Formula, Symmetry, Case, Theory, Remark, Result, experiment
trigonal Sn3S4Se2, P3m1, -, DFT (LDA), -, electron band mass 0.32 m_0, -
NbWS4, -, sheet, GFN1-xTB (tight binding), -, electronic density of states near the Fermi level (within about 0.2 eV) 0.797 states/eV per atom, -
rhombohedral Ti3C2, R3m, (0001)-plane biaxial strain: +3%, LAK, -, calculated electronic band gap 0.0 eV, -
MoSSe, -, sheet, DFT (r2SCAN), -, frequency of the lowest Γ-point optical mode (negative values denote imaginary frequencies) 123.7 cm^-1, -
rhombohedral KLiTaNbO6, R3, -, DFT (PBE), doubtful: it includes the strain energy of another functional's geometry, enthalpy of formation -2.5 eV/atom, -
rhombohedral TiFe3O6, R3, -, DFT (r2SCAN), -, magnetic moment 0.4 μ_B/atom, -
fcc Ti, -, +1.6% axial strain in the [110] direction, DFT (PBEsol), -, mass density 4.747 g/cc; mean nearest-neighbour (NN) spacing 2.863 Å; smallest first-neighbour distance of titanium 2.863 Å; distance from titanium to the furthest atom in its first coordination sphere 2.913 Å; average Poisson strain -0.544 %, "unstrained Ti (hex, P63/mmc): density 4.51 g/cm³"
tetragonal PbGeSi14, P-42m, -, GFN1-xTB (tight binding), without LO-TO splitting, ω_max(Γ) 440 cm^-1, -